Si–N bond cleavage by aqueous HF2⁻ in the silicon nitride cluster model Si(OH)3-N(SiH3)2, 3 further explicit waters, etchant at 1 mol/L, associative path | LC-ωPBE-D3(BJ)/SMD//B3LYP-D4 (remark: this method missed its lab check) | ΔG of the reactant complex vs. separated reactants (25 °C) 14.5 kJ mol⁻¹ | activation free energy from the separated reactants to the first transition state (Si–F bond formation) at 25 °C 59.6 kJ mol⁻¹ | ΔG(INT1, adduct) at 25 °C relative to separated reactants 35.2 kJ mol⁻¹ | relative Gibbs energy of TS2 (hydrogen transfer, 25 °C, separated reactants as zero) 70.1 kJ mol⁻¹ | G_rel of intermediate 2 (adduct, 25 °C, reference: reactants at infinite separation) 24.2 kJ mol⁻¹ | free energy of the third transition state (Si-N bond breaking) with respect to the isolated reactants at 25 °C 30.0 kJ mol⁻¹
aqueous cleavage of the Si-H bond of Si(SiH3)3-H (a cluster model of silicon) by HF with acetic acid, 3 further explicit waters, etchant at 1 mol/L, its parts already together, direct path with no adduct | PBE0-D3(BJ)/SMD//B3LYP-D4 (remark: this method missed its lab check) | ΔG of the reactant complex vs. separated reactants (25 °C) 25.4 kJ mol⁻¹ | Gibbs free energy of activation for Si–F bond formation, Si–H bond cleavage and 5 H transfers at 25 °C relative to the separated reactants 89.2 kJ mol⁻¹ | product-complex free energy at 25 °C, referenced to the free reactants -3.6 kJ mol⁻¹
acid hydrolysis of the Si–C bond in Si(OH)3-CH2CH2SiH3 (a cluster model of SiC or SiCO) by H3O⁺ in aqueous solution, 3 further explicit waters, etchant at 1 mol/L, dissociative path | ωB97M-V/C-PCM//B3LYP-D4 (remark: this method missed its lab check; probably too high, as the hydronium must stay beside the bond) | ΔG of the reactant complex vs. separated reactants (25 °C) 23.6 kJ mol⁻¹ | Gibbs energy of the first transition state relative to the separated reactants (Si-C breaks and 2 H transfers, 25 °C) 191.9 kJ/mol | G(intermediate) − G(separated reactants) at 25 °C (bond cleaved, no new bond in its place) 103.3 kJ mol⁻¹ | product-complex free energy at 25 °C, referenced to the free reactants -46.5 kJ mol⁻¹
aqueous cleavage of the B-N bond of B(OH)2-NHB(NH2)2 (a cluster model of boron nitride) by water, 3 further explicit waters, in pure water, associative path | LC-ωPBE-D3(BJ)/SMD//B3LYP-D4 (remark: this method missed its lab check) | ΔG of the reactant complex vs. separated reactants (25 °C) 24.2 kJ mol⁻¹ | ΔG(INT1, adduct) at 25 °C relative to separated reactants 60.3 kJ mol⁻¹ | G(TS2, 3 H transfers) − G(separated reactants) at 25 °C 81.9 kJ mol⁻¹ | G_rel of intermediate 2 (adduct, 25 °C, reference: reactants at infinite separation) 7.6 kJ mol⁻¹ | free energy of the third transition state (B-N bond breaking) with respect to the isolated reactants at 25 °C 25.4 kJ mol⁻¹ | product-complex free energy at 25 °C, referenced to the free reactants -5.9 kJ mol⁻¹
the aqueous cleavage of the In-N bond of [In(OH)3-NH2]⁻ (a cluster model of InN in an alkali) by H2O2 (keeping its O-O bond), 3 further explicit waters, etchant at 1 mol/L, a path on which the metal first binds the new group | ωB97M-V/SMD//B3LYP-D4 (remark: this method missed its lab check; includes the metal's uptake of water; the metal may hold too few waters) | ΔG of the reactant complex vs. separated reactants (25 °C) -61.0 kJ mol⁻¹ | ΔG(separated reactants → TS1) for In-O formation with 2 H transfers at 25 °C -42.5 kJ mol⁻¹ | ΔG(separated reactants → intermediate) at 25 °C, with the bond still intact and a new ligand other than water on the metal -62.7 kJ mol⁻¹ | G_rel(TS2) at 25 °C (In–N bond rupture, isolated reactants = 0) -27.9 kJ mol⁻¹ | product-complex free energy at 25 °C, referenced to the free reactants -36.8 kJ mol⁻¹
breaking in water of the tin–oxygen bond of Sn(OH)3-OSn(OH)3, a cluster mimicking SnO2, by NH2OH binding through its own oxygen, 3 further explicit waters, etchant at 1 mol/L, a path on which the metal first binds the new group | LC-ωPBE-D3(BJ)/SMD//B3LYP-D4 (remark: this method missed its lab check; includes the metal's uptake of water; the metal may hold too few waters; forms with a further bridge, which can be much lower, were left out) | ΔG of the reactant complex vs. separated reactants (25 °C) -84.7 kJ mol⁻¹ | activation free energy from the separated reactants to the first transition state (Sn–O bond formation) at 25 °C -51.7 kJ mol⁻¹ | free energy of intermediate 1 (bond not yet cleaved, new ligand other than water bound to the metal) at 25 °C with respect to the separated reactants -63.0 kJ mol⁻¹ | G(TS2, 2 H transfers) − G(separated reactants) at 25 °C -64.4 kJ mol⁻¹ | Gibbs energy of the 2nd intermediate with respect to the infinitely separated reactants at 25 °C (bond retained, new group other than water coordinated to the metal) -95.4 kJ mol⁻¹ | Gibbs energy ΔG of transition state 3 (involving 2 hydrogen transfers) at 25 °C referenced to the reactants at infinite separation -45.6 kJ mol⁻¹
Si-O bond breaking on silicon (modeled by the cluster Si(SiH3)3-OH) by an aqueous H3PO4 etchant, 3 further explicit waters, etchant at 1 mol/L, direct path with no adduct | PBE0-D3(BJ)/SMD//B3LYP-D4 (remark: this method missed its lab check) | ΔG of the reactant complex vs. separated reactants (25 °C) 13.7 kJ mol⁻¹ | Gibbs energy of the transition state relative to the separated reactants (Si-O forms, Si-O breaks and H transfer, 25 °C) 59.8 kJ/mol | product-complex free energy at 25 °C, referenced to the free reactants 0.4 kJ mol⁻¹
aqueous cleavage of the Si-H bond of Si(OSiH3)(SiH3)(OH)-H (a cluster model of silicon with oxygen) by F⁻, 3 further explicit waters, etchant at 1 mol/L, associative path | ωB97M-V/C-PCM//B3LYP-D4 (remark: this method missed its lab check) | ΔG of the reactant complex vs. separated reactants (25 °C) 21.6 kJ mol⁻¹ | activation free energy from the separated reactants to the first transition state (Si–F bond formation) at 25 °C 29.0 kJ mol⁻¹ | ΔG_IM relative to the sum of the isolated reactants (adduct intermediate, T = 25 °C) 16.7 kJ mol⁻¹ | ΔG‡ of TS2 measured from the separated reactants at 25 °C (Si–H scission and 2 H transfers) 59.2 kJ mol⁻¹ | product-complex free energy at 25 °C, referenced to the free reactants -73.6 kJ mol⁻¹
the aqueous cleavage of the Ge-Si bond of Ge(SiH3)(OH)2-SiH3 (a cluster model of SiGe) by HF2⁻, 1 further explicit water, etchant at 1 mol/L, associative path | PBE0-D3(BJ)/SMD//B3LYP-D4 (remark: this method missed its lab check; with so few waters the separated reactants lie too high, so the etchant seems too reactive) | ΔG of the reactant complex vs. separated reactants (25 °C) 11.5 kJ mol⁻¹ | activation free energy from the separated reactants to the first transition state (Ge–F bond formation) at 25 °C 55.4 kJ mol⁻¹ | ΔG(INT1, adduct) at 25 °C relative to separated reactants 40.6 kJ mol⁻¹ | free energy of intermediate 2, with the bond cleaved and a new group on the centre, relative to the isolated reactants at 25 °C 119.7 kJ mol⁻¹ | Gibbs energy ΔG of transition state 3 (involving 3 hydrogen transfers) at 25 °C referenced to the reactants at infinite separation 123.9 kJ mol⁻¹ | product-complex free energy at 25 °C, referenced to the free reactants -9.4 kJ mol⁻¹
the aqueous cleavage of the Si-O bond of SiH-O at a corner of the cage Si4O6, whose other corners bear H (a cluster model of hydrogen silsesquioxane) by H3PO4, 3 further explicit waters, etchant at 1 mol/L, associative path | ωB97M-V/C-PCM//B3LYP-D4 (remark: this method missed its lab check) | ΔG of the reactant complex vs. separated reactants (25 °C) 26.6 kJ mol⁻¹ | ΔG_IM relative to the sum of the isolated reactants (adduct intermediate, T = 25 °C) 49.2 kJ mol⁻¹ | ΔG(TS2, Si–O cleavage + 2 H transfers) vs. separated reactants at 25 °C 49.3 kJ mol⁻¹ | product-complex free energy at 25 °C, referenced to the free reactants -54.4 kJ mol⁻¹
H2SO4-mediated Si–O bond hydrolysis in Si(OH)3–OSi(OH)3 (SiO2 cluster model) in water, 3 further explicit waters, etchant at 1 mol/L, its parts already together, associative path | ωB97M-V/SMD//B3LYP-D4 (remark: this method missed its lab check) | ΔG of the reactant complex vs. separated reactants (25 °C) 7.2 kJ mol⁻¹ | ΔG(INT1, adduct) at 25 °C relative to separated reactants 56.0 kJ mol⁻¹ | relative Gibbs energy of TS2 (hydrogen transfer, 25 °C, separated reactants as zero) 70.8 kJ mol⁻¹ | G_rel of intermediate 2 (adduct, 25 °C, reference: reactants at infinite separation) 69.9 kJ mol⁻¹ | G(TS3, Si-O breaking + H transfer) − G(separated reactants) at 25 °C 70.4 kJ mol⁻¹ | product-complex free energy at 25 °C, referenced to the free reactants 37.5 kJ mol⁻¹
the aqueous cleavage of the Si-N bond of Si(NH2)2(OH)-N(SiH3)2 (a cluster model of silicon nitride) by F⁻, 3 further explicit waters, etchant at 1 mol/L, associative path | LC-ωPBE-D3(BJ)/SMD//B3LYP-D4 (remark: this method missed its lab check) | ΔG of the reactant complex vs. separated reactants (25 °C) 18.7 kJ mol⁻¹ | activation free energy from the separated reactants to the first transition state (Si–F bond formation) at 25 °C 53.8 kJ mol⁻¹ | ΔG_IM relative to the sum of the isolated reactants (adduct intermediate, T = 25 °C) 44.7 kJ mol⁻¹ | G_rel(TS2) at 25 °C (Si–N bond rupture, isolated reactants = 0) 98.9 kJ mol⁻¹ | product-complex free energy at 25 °C, referenced to the free reactants 18.1 kJ mol⁻¹
the aqueous cleavage of the Ge-Si bond of Ge(OSiH3)2(SiH3)-SiH3 (a cluster model of SiGe under its native oxide) by water, 3 further explicit waters, in pure water, direct path with no adduct | LC-ωPBE-D3(BJ)/SMD//B3LYP-D4 (remark: this method missed its lab check) | ΔG of the reactant complex vs. separated reactants (25 °C) 20.9 kJ mol⁻¹ | free energy of TS1 with respect to the isolated reactants at 25 °C (Ge–O bond forming, Ge–Si bond breaking, hydrogen transfer) 166.0 kJ mol⁻¹ | Gibbs free energy change from the separated reactants to the bond-cleaved intermediate bearing a new group on the central atom at 25 °C 162.3 kJ mol⁻¹ | product-complex free energy at 25 °C, referenced to the free reactants -4.1 kJ mol⁻¹
aqueous-phase oxidation of SiH2(OH)-SiF3 (a model cluster for silicon) by HO2⁻ at the Si-Si bond, 3 further explicit waters, etchant at 1 mol/L, multistep oxidation | DLPNO-CCSD(T)/CBS//B3LYP-D4 plus ωB97M-V/SMD solvation (remark: this method missed its lab check) | ΔG of the reactant complex vs. separated reactants (25 °C) -21.4 kJ mol⁻¹ | ΔG(separated reactants → TS1) for Si-O formation with 3 H transfers at 25 °C 6.2 kJ mol⁻¹ | free energy ΔG_int at 25 °C of the reaction intermediate prior to bond scission relative to the free reactants -58.1 kJ mol⁻¹ | ΔG(isolated reactants → TS2) at 25 °C (Si-O formation, Si-Si and O-O cleavage and 3 H transfers in TS2) -34.3 kJ mol⁻¹ | product-complex free energy at 25 °C, referenced to the free reactants -655.3 kJ mol⁻¹
the aqueous cleavage of the Si-H bond of Si(GeH3)2F-H (a cluster model of SiGe) by water, 3 further explicit waters, in pure water, associative path | LC-ωPBE-D3(BJ)/SMD//B3LYP-D4 (remark: this method missed its lab check) | ΔG of the reactant complex vs. separated reactants (25 °C) 17.6 kJ mol⁻¹ | ΔG_IM relative to the sum of the isolated reactants (adduct intermediate, T = 25 °C) 67.2 kJ mol⁻¹ | ΔG(TS2, Si–H cleavage + H transfer) vs. separated reactants at 25 °C 77.7 kJ mol⁻¹ | product-complex free energy at 25 °C, referenced to the free reactants -62.9 kJ mol⁻¹
In-P bond-breaking step in wet etching of InP (modeled by the In(OH)2(H2O)-PH2 cluster) by liquid water, 2 further explicit waters, in pure water, hydrolysis | ωB97M-V/SMD//B3LYP-D4 (remark: this method missed its lab check; includes the metal's uptake of water; the metal may hold too few waters) | ΔG of the reactant complex vs. separated reactants (25 °C) 0.0 kJ mol⁻¹ | Gibbs free energy change from the isolated reactants to the first transition state, which involves hydrogen transfer, at 25 °C 95.0 kJ mol⁻¹ | G_INT − ΣG(isolated reactants) at 25 °C for the intact-bond intermediate with nothing new on the metal apart from water 34.8 kJ mol⁻¹ | G_rel(TS2) at 25 °C (In–P bond rupture, isolated reactants = 0) 43.4 kJ mol⁻¹ | product-complex free energy at 25 °C, referenced to the free reactants 41.9 kJ mol⁻¹